First-principles data

Calculations on La3Pd4Cu2 (#12) with r²SCAN yield a colour CIELAB (L*) of 75, a colour CIELAB (a*) of -5, a colour CIELAB (b*) of -1 and a colour CIELAB (C*) of 5.
With r²SCAN, we obtain for SrAuSi (P213) a colour CIELAB (L*) of 72, a colour CIELAB (a*) of 0.00, a colour CIELAB (b*) of 1 and a colour CIELAB (C*) of 1.
With r²SCAN, we obtain for La5CO4 (#71) a colour CIELAB (L*) of 62, a colour CIELAB (a*) of 12, a colour CIELAB (b*) of 21 and a colour CIELAB (C*) of 24.
Calculations on V2WRu5 (Pbam) with r²SCAN yield a colour CIELAB (L*) of 85, a colour CIELAB (a*) of 0.00, a colour CIELAB (b*) of 0.00 and a colour CIELAB (C*) of 0.00.
Calculations on Cu5ZnAl2 (#139) with r²SCAN yield a colour CIELAB (L*) of 76, a colour CIELAB (a*) of 10, a colour CIELAB (b*) of -4 and a colour CIELAB (C*) of 10.
With r²SCAN+rVV10, we obtain for Sr2Pd4AuBi3 (P-4m2) a colour CIELAB (L*) of 77, a colour CIELAB (a*) of 0.00, a colour CIELAB (b*) of 11 and a colour CIELAB (C*) of 11.
With r²SCAN, we obtain for YNiAl4 (Pmma) a colour CIELAB (L*) of 82, a colour CIELAB (a*) of -1, a colour CIELAB (b*) of 3 and a colour CIELAB (C*) of 3.
Calculations on FePt2Cu (P4/mmm) with r²SCAN yield a colour CIELAB (L*) of 83, a colour CIELAB (a*) of 2, a colour CIELAB (b*) of -1 and a colour CIELAB (C*) of 2.
Calculations on BaZn3F9 (P6/mmm) with r²SCAN yield a colour CIELAB (L*) of 14, a colour CIELAB (a*) of 0.00, a colour CIELAB (b*) of -4 and a colour CIELAB (C*) of 4.
Calculations on La2Ni6ZnGe (C2/m) with r²SCAN yield a colour CIELAB (L*) of 82, a colour CIELAB (a*) of 0.00, a colour CIELAB (b*) of 6 and a colour CIELAB (C*) of 6.
Calculations on MgRh4Ga3 (#166) with r²SCAN yield a colour CIELAB (L*) of 75, a colour CIELAB (a*) of 0.00, a colour CIELAB (b*) of 1 and a colour CIELAB (C*) of 1.
With r²SCAN, we obtain for Y2InN (#194) a colour CIELAB (L*) of 76, a colour CIELAB (a*) of 1, a colour CIELAB (b*) of 5 and a colour CIELAB (C*) of 5.
With r²SCAN, we obtain for ScNi2Sn (#194) a colour CIELAB (L*) of 73, a colour CIELAB (a*) of 4, a colour CIELAB (b*) of 3 and a colour CIELAB (C*) of 5.
With r²SCAN, we obtain for Y2SnN (#194) a colour CIELAB (L*) of 77, a colour CIELAB (a*) of 1, a colour CIELAB (b*) of -2 and a colour CIELAB (C*) of 2.
With r²SCAN, we obtain for Ca4AuGa (#15) a colour CIELAB (L*) of 84, a colour CIELAB (a*) of 1, a colour CIELAB (b*) of 7 and a colour CIELAB (C*) of 7.
Calculations on LaPtAl3 (#62) with r²SCAN yield a colour CIELAB (L*) of 77, a colour CIELAB (a*) of 1, a colour CIELAB (b*) of -1 and a colour CIELAB (C*) of 2.
Calculations on BaZn2 (#74) with r²SCAN yield a colour CIELAB (L*) of 79, a colour CIELAB (a*) of 0.00, a colour CIELAB (b*) of -5 and a colour CIELAB (C*) of 5.
Calculations on Sr2Au3Sn4Ge (P-4m2) with r²SCAN yield a colour CIELAB (L*) of 78, a colour CIELAB (a*) of 0.00, a colour CIELAB (b*) of 1 and a colour CIELAB (C*) of 1.
With r²SCAN+U, we obtain for Sr4Ti3TaO12 (#229) a colour CIELAB (L*) of 40, a colour CIELAB (a*) of -2, a colour CIELAB (b*) of -6 and a colour CIELAB (C*) of 6.
With r²SCAN, we obtain for Fe7Ir (I4/mmm) a colour CIELAB (L*) of 79, a colour CIELAB (a*) of 1, a colour CIELAB (b*) of 5 and a colour CIELAB (C*) of 5.
Calculations on Hf2Pd6Au (C2/m) with r²SCAN yield a colour CIELAB (L*) of 76, a colour CIELAB (a*) of 0.00, a colour CIELAB (b*) of 0.00 and a colour CIELAB (C*) of 0.00.
Calculations on Mg2Ir2Al3 (#12) with r²SCAN yield a colour CIELAB (L*) of 75, a colour CIELAB (a*) of 0.00, a colour CIELAB (b*) of 2 and a colour CIELAB (C*) of 2.
Calculations on NiSn2 (#225) with r²SCAN yield a colour CIELAB (L*) of 86, a colour CIELAB (a*) of -2, a colour CIELAB (b*) of 11 and a colour CIELAB (C*) of 11.
With r²SCAN+rVV10, we obtain for LaPtBi2 (#129) a colour CIELAB (L*) of 77, a colour CIELAB (a*) of 4, a colour CIELAB (b*) of 8 and a colour CIELAB (C*) of 9.
With r²SCAN, we obtain for MgRhCuAg (#216) a colour CIELAB (L*) of 78, a colour CIELAB (a*) of 6, a colour CIELAB (b*) of 4 and a colour CIELAB (C*) of 7.
Calculations on ScPtSi (P-62m) with r²SCAN yield a colour CIELAB (L*) of 72, a colour CIELAB (a*) of 2, a colour CIELAB (b*) of 2 and a colour CIELAB (C*) of 3.
Calculations on AuGe2Te2 (C2/c) with r²SCAN+rVV10 yield a colour CIELAB (L*) of 76, a colour CIELAB (a*) of -1, a colour CIELAB (b*) of -2 and a colour CIELAB (C*) of 2.
Calculations on CsCd4Sb3 (#123) with r²SCAN+rVV10 yield a colour CIELAB (L*) of 75, a colour CIELAB (a*) of 0.00, a colour CIELAB (b*) of -2 and a colour CIELAB (C*) of 2.
Calculations on Zr2Ti2GeSi (#99) with r²SCAN yield a colour CIELAB (L*) of 76, a colour CIELAB (a*) of 1, a colour CIELAB (b*) of 1 and a colour CIELAB (C*) of 1.
Calculations on Ba2GaAsP (#59) with r²SCAN+rVV10 yield a colour CIELAB (L*) of 62, a colour CIELAB (a*) of -3, a colour CIELAB (b*) of -2 and a colour CIELAB (C*) of 3.
Calculations on Zr3NbRu2 (#123) with r²SCAN yield a colour CIELAB (L*) of 79, a colour CIELAB (a*) of 4, a colour CIELAB (b*) of 3 and a colour CIELAB (C*) of 5.
Calculations on Pt2RhS4 (Imma) with r²SCAN yield a colour CIELAB (L*) of 76, a colour CIELAB (a*) of -2, a colour CIELAB (b*) of 0.00 and a colour CIELAB (C*) of 2.